Simulation summary

Calculations on Si on Al's site in alpha-Al2O3 [R-3c] (charge -1, no free-carrier scattering, 1e20 defects/cm³, averaged over directions) with r²SCAN + T-matrix and Boltzmann transport (remark: this method missed its lab check on dopants that give free carriers; the defect's scattering is probably a little low) yield a lattice thermal conductivity κ_L at 300 K including only the force-constant perturbation of the defect of 28.5 W/m-K. With HSE06 (partly with r²SCAN force constants) + T-matrix and Boltzmann transport, we obtain for Zn at the Si position (Zn_{Si}) in 3C-SiC [F-43m] (-2 charge state, 1 × 10²⁰ defects per cm³, excluding phonon scattering by free carriers) (remark: the same calculation in r2SCAN missed its lab check on dopants that give free carriers; the defect's scattering is probably a little low; may not be converged in the phonon mesh) a κ_lat at 300 K with boundary scattering (L = 20 nm) of 30.8 W/m-K, a κ_lat at 300 K with boundary scattering (L = 100 nm) of 68.6 W/m-K and a κ_lat at 300 K with boundary scattering (L = 1000 nm) of 117 W/m-K. With r²SCAN + T-matrix and Boltzmann transport, we obtain for Mg on B's site in cubic BAs [F-43m] (charge -1, no free-carrier scattering) (remark: this method missed its lab check on dopants that give free carriers) a k_L (300 K, defect conc. 1e17 cm⁻³) of 1410 W/m-K, a lattice thermal conductivity at 300 K for a defect concentration of 1 × 10¹⁸ cm⁻³ of 1140 W/m-K, a lattice thermal conductivity at 300 K for a defect concentration of 1 × 10¹⁹ cm⁻³ of 475 W/m-K, a k_ph (300 K, defect conc. 1e20 cm⁻³) of 130 W/m-K and a phonon thermal conductivity at 300 K and a defect density of 1 × 10²¹ cm⁻³ of 44.9 W/m-K. Calculations on interstitial F in MgO [Fm-3m] (charge -1, no free-carrier scattering, 1e20 defects/cm³) with r²SCAN + T-matrix and Boltzmann transport (remark: this method missed its lab check on dopants that give free carriers; the defect's scattering is probably a little low; may not be converged in the phonon mesh) yield a κ_lat at 300 K with defect-induced IFC changes alone (defect mass set to zero) of 34.6 W/m-K. With r²SCAN + T-matrix and Boltzmann transport, we obtain for an O interstitial (O_{i}) in wurtzite AlN [P6_3mc] (neutral charge state, isotropic average) (remark: this method missed its lab check) a k_L (300 K, defect conc. 1e17 cm⁻³) of 344 W/m-K, a lattice thermal conductivity at 300 K for a defect concentration of 1 × 10¹⁸ cm⁻³ of 340 W/m-K, a lattice thermal conductivity at 300 K for a defect concentration of 1 × 10¹⁹ cm⁻³ of 306 W/m-K, a k_ph (300 K, defect conc. 1e20 cm⁻³) of 192 W/m-K and a phonon thermal conductivity at 300 K and a defect density of 1 × 10²¹ cm⁻³ of 75.7 W/m-K. Calculations on F at the O position (F_{O}) in bixbyite In2O3 (+1 charge state, 1 × 10²⁰ defects per cm³, excluding phonon scattering by free carriers) with HSE06 (partly with r²SCAN force constants) + T-matrix and Boltzmann transport (remark: the same calculation in r2SCAN missed its lab check on dopants that give free carriers; the change in the bonds probably reaches beyond the atoms calculated) yield a lattice thermal conductivity at 300 K with defect scattering from the mass difference only of 12.8 W/m-K. With PBEsol (partly with r²SCAN force constants) + T-matrix and Boltzmann transport, we obtain for W on Zn's site in ZnInGaO4 [R3m] (ordered model, charge +4, no free-carrier scattering, 1e20 defects/cm³, averaged over directions) (remark: the same calculation in r2SCAN missed its lab check on dopants that give free carriers; the defect's scattering is probably a little low; the real, disordered material conducts heat much less well) a κ_lat at 300 K with boundary scattering (L = 20 nm) of 3.78 W/m-K, a κ_lat at 300 K with boundary scattering (L = 100 nm) of 5.66 W/m-K and a κ_lat at 300 K with boundary scattering (L = 1000 nm) of 9.24 W/m-K. Calculations on La at the Ga position (La_{Ga}) in monoclinic Ga2O3 (octahedral Ga position, charge q = 0, defect density 1e20 cm⁻³, isotropic average) with HSE06 (partly with r²SCAN force constants) + T-matrix and Boltzmann transport (remark: the same calculation in r2SCAN missed its lab check) yield a κ_lat at 300 K with boundary scattering (L = 20 nm) of 4.76 W/m-K, a κ_lat at 300 K with boundary scattering (L = 100 nm) of 6.89 W/m-K and a κ_lat at 300 K with boundary scattering (L = 1000 nm) of 9.54 W/m-K. With PBEsol (partly with r²SCAN force constants) + T-matrix and Boltzmann transport, we obtain for Cu at the Al position (Cu_{Al}) in zinc blende AlAs [F-43m] (defect charge -2, carrier-phonon scattering not included) (remark: the same calculation in r2SCAN missed its lab check on dopants that give free carriers; the defect's scattering is probably a little low) a k_L (300 K, defect conc. 1e17 cm⁻³) of 70.4 W/m-K, a lattice thermal conductivity at 300 K for a defect concentration of 1 × 10¹⁸ cm⁻³ of 69.3 W/m-K, a lattice thermal conductivity at 300 K for a defect concentration of 1 × 10¹⁹ cm⁻³ of 61.2 W/m-K, a k_ph (300 K, defect conc. 1e20 cm⁻³) of 36.8 W/m-K and a phonon thermal conductivity at 300 K and a defect density of 1 × 10²¹ cm⁻³ of 15.6 W/m-K. Calculations on interstitial Cl in C [Fd-3m] (charge +1, no free-carrier scattering) with PBEsol (partly with r²SCAN force constants) + T-matrix and Boltzmann transport (remark: the same calculation in r2SCAN missed its lab check on dopants that give free carriers; rough, as it's largely extrapolated to long waves; from a small supercell, whose images affect the defect strongly) yield a phonon thermal conductivity at 300 K and a defect density of 1 × 10²¹ cm⁻³ of 148 W/m-K. Calculations on Ge on P's site in zinc-blende InP [F-43m] (charge -1, no free-carrier scattering, 1e20 defects/cm³) with r²SCAN + T-matrix and Boltzmann transport (remark: this method missed its lab check on dopants that give free carriers) yield a lattice thermal conductivity at 300 K with defect scattering from the mass difference only of 49.3 W/m-K. Calculations on Ti at the Si position (Ti_{Si}) in β-Si3N4 (direction-averaged, at a neutral defect density of 1e20 cm^-3) with r²SCAN + T-matrix and Boltzmann transport (remark: this method missed its lab check; this method makes the pure crystal's conductivity far too high) yield a κ_lat at 300 K with boundary scattering (L = 20 nm) of 18.9 W/m-K, a κ_lat at 300 K with boundary scattering (L = 100 nm) of 37.7 W/m-K and a κ_lat at 300 K with boundary scattering (L = 1000 nm) of 68.4 W/m-K. With r²SCAN + T-matrix and Boltzmann transport, we obtain for Na at the Ga position (Na_{Ga}) in wurtzite GaN [P6_3mc] (-2 charge state, 1 × 10²⁰ defects per cm³, excluding phonon scattering by free carriers) (remark: this method missed its lab check on dopants that give free carriers; the defect's scattering is probably a little low) a phonon thermal conductivity normal to the c-axis at 300 K of 134 W/m-K and a phonon thermal conductivity parallel to the c-axis at T = 300 K of 129 W/m-K. Calculations on a substitutional vanadium atom in diamond cubic Si (defect conc. 1E20/cm3, q = -1, 2 unpaired e⁻, excl. free-carrier scattering) with PBEsol (partly with r²SCAN force constants) + T-matrix and Boltzmann transport (remark: the same calculation in r2SCAN missed its lab check on dopants that give free carriers; leaves out scattering by the defect's spin or reorientation; from a small supercell, whose images affect the defect strongly) yield a lattice thermal conductivity at 300 K with defect scattering from the mass difference only of 108 W/m-K and a lattice thermal conductivity κ_L at 300 K including only the force-constant perturbation of the defect of 73.6 W/m-K. Calculations on I at the As position (I_{As}) in ZB GaAs (+2 charge state, 1 × 10²⁰ defects per cm³, excluding phonon scattering by free carriers) with HSE06 (partly with r²SCAN force constants) + T-matrix and Boltzmann transport (remark: the same calculation in r2SCAN missed its lab check on dopants that give free carriers; the defect's scattering is probably a little low) yield a κ_lat at 300 K with boundary scattering (L = 20 nm) of 5.53 W/m-K, a κ_lat at 300 K with boundary scattering (L = 100 nm) of 10.1 W/m-K and a κ_lat at 300 K with boundary scattering (L = 1000 nm) of 16.6 W/m-K.